La$_4$CoBiSb (Amm2, No. 38), -1.5% uniaxial strain along [100] | HSE | density of states within about 0.2 eV of the Fermi level 0.515 states/eV per atom | energy relative to the unstrained cell 1.858 meV/atom | uniaxial stress, positive in tension -1.198 GPa
MoAlO2 (R-3m) | GGA-PBEsol | density of states within about 0.2 eV of the Fermi level 0.255 states/eV per atom | mean Fermi velocity 6.684 10⁵ m/s
WNb$_2$S$_6$ (P$\bar{6}$m2, No. 187) | LAK | density of states within about 0.2 eV of the Fermi level 0.587 states/eV per atom
VNi$_7$Ge$_2$ (I4/mmm, No. 139), at 4 GPa | optB88-vdW | density of states within about 0.2 eV of the Fermi level 0.459 states/eV per atom
ZnGa$_3$ (Cmmm, No. 65) | LDA | density of states within about 0.2 eV of the Fermi level 0.330 states/eV per atom | mean Fermi velocity 12.81 10⁵ m/s
Y2PdMn3In4 (P-4m2) | HSE | density of states within about 0.2 eV of the Fermi level 0.397 states/eV per atom | spin polarisation near the Fermi level -1.70 % | largest spin moment on one atom 4.550 μB
IrNi5 (P-62m), at 16 GPa | rVV10+SOC | density of states within about 0.2 eV of the Fermi level 1.627 states/eV per atom | largest spin moment on one atom 0.597 μB | largest orbital moment on one atom, in size 0.058 μB
Ir$_5$Sn$_2$ (P4/mmm, No. 123) | GGA-PBEsol | density of states within about 0.2 eV of the Fermi level 1.054 states/eV per atom | shear modulus (Hill average) 69.87 GPa | Young's modulus (Hill average) 189.0 GPa | elastic constant C11 293.6 GPa | elastic constant C12 174.0 GPa | elastic constant C13 191.7 GPa
CuNiS$_2$ (P6$_3$/mmc, No. 194) | r²SCAN | density of states within about 0.2 eV of the Fermi level 0.622 states/eV per atom
RuNi$_3$Cu$_3$ (I4mm, No. 107) | GGA-PBEsol | density of states within about 0.2 eV of the Fermi level 1.094 states/eV per atom | spin polarisation near the Fermi level -45.03 % | largest spin moment on one atom 0.563 μB
TaCo2In (P4/mmm) | PBEsol+SOC | density of states within about 0.2 eV of the Fermi level 0.807 states/eV per atom | largest spin moment on one atom 0.578 μB | largest orbital moment on one atom, in size 0.038 μB
Ni2In-type dicobalt germanide | SCAN | density of states within about 0.2 eV of the Fermi level 0.861 states/eV per atom
YFeIrSi$_2$ (I$\bar{4}$m2, No. 119), +1% biaxial strain in the (001) plane | r2SCAN+rVV10 | density of states within about 0.2 eV of the Fermi level 0.391 states/eV per atom | energy relative to the unstrained cell 3.281 meV/atom | mean in-plane stress, positive in tension 3.417 GPa
VNi$_3$Se$_4$ (P$\bar{4}$2m, No. 111), +2% biaxial strain in the (001) plane | HSE | density of states within about 0.2 eV of the Fermi level 0.743 states/eV per atom | energy relative to the unstrained cell 2.839 meV/atom | mean in-plane stress, positive in tension 0.954 GPa
Cu$_2$Se$_3$ (Cmcm, No. 63), +0.8% biaxial strain in the (010) plane | r2SCAN+rVV10 | density of states within about 0.2 eV of the Fermi level 0.481 states/eV per atom | energy relative to the unstrained cell 0.514 meV/atom | mean in-plane stress, positive in tension 0.581 GPa
CuSnZn$_2$O$_4$ (P2/m, No. 10) | MS-B86bl | density of states within about 0.2 eV of the Fermi level 0.156 states/eV per atom
FeSi-type RhSn | GGA-PBEsol | density of states within about 0.2 eV of the Fermi level 0.285 states/eV per atom
In$_3$Te$_4$ (R$\bar{3}$m, No. 166), -0.8% uniaxial strain along [1-100] | HSE06+D3(BJ) | density of states within about 0.2 eV of the Fermi level 0.186 states/eV per atom
MnAlB (Cmmm, No. 65) | SG4 | density of states within about 0.2 eV of the Fermi level 0.492 states/eV per atom
AgCo$_2$Cu$_2$Al$_5$ (C2/m, No. 12) | TM | density of states within about 0.2 eV of the Fermi level 0.466 states/eV per atom
TiV$_4$Nb (F$\bar{4}$3m, No. 216) | GGA-PBEsol | density of states within about 0.2 eV of the Fermi level 1.821 states/eV per atom | shear modulus (Hill average) 20.34 GPa | Young's modulus (Hill average) 58.80 GPa | elastic constant C11 206.9 GPa | elastic constant C12 165.3 GPa | elastic constant C44 20.06 GPa
Mg$_3$Y$_4$Ga (P4/mmm, No. 123), +3% biaxial strain in the (001) plane | v2-sregTM | density of states within about 0.2 eV of the Fermi level 1.000 states/eV per atom
Cr2Ga2Se5 (P-3m1) | HSE | density of states within about 0.2 eV of the Fermi level 0.296 states/eV per atom | largest spin moment on one atom 3.811 μB
WVS4 (tungsten vanadium sulfide) (Cmm2) | vdW-DF3-opt1 | density of states within about 0.2 eV of the Fermi level 0.497 states/eV per atom
Sc3Ag2Si4 (C2/m), on the lattice of Sc3Cu2Si4 | GGA-PBEsol | density of states within about 0.2 eV of the Fermi level 0.315 states/eV per atom
Co$_2$PtCu (P4mm, No. 99), on the lattice of Co2NiCu | HISS | density of states within about 0.2 eV of the Fermi level 0.272 states/eV per atom | spin polarisation near the Fermi level -23.62 % | largest spin moment on one atom 2.122 μB
AgAuIn8 (C222) | rVV10 (remark: doubtful) | density of states within about 0.2 eV of the Fermi level 0.398 states/eV per atom
RuMo$_4$Ni (P3m1, No. 156), at 5 GPa | vdW-DF-cx | density of states within about 0.2 eV of the Fermi level 0.959 states/eV per atom
In$_3$GaAs$_3$P (P4/mmm, No. 123), +2.4% biaxial strain in the (001) plane | SCAN | density of states within about 0.2 eV of the Fermi level 0.560 states/eV per atom
Cu$_3$In$_2$Sn$_3$ (R$\bar{3}$m, No. 166) | MS0 | density of states within about 0.2 eV of the Fermi level 0.330 states/eV per atom
HfTiCoIn (P4mm) | HSE (remark: doubtful) | density of states within about 0.2 eV of the Fermi level 0.334 states/eV per atom | spin polarisation near the Fermi level 36.01 % | largest spin moment on one atom 1.646 μB
FePtNi$_3$ (Imm2, No. 44) | r²SCAN | density of states within about 0.2 eV of the Fermi level 0.836 states/eV per atom | spin polarisation near the Fermi level -63.22 % | largest spin moment on one atom 3.163 μB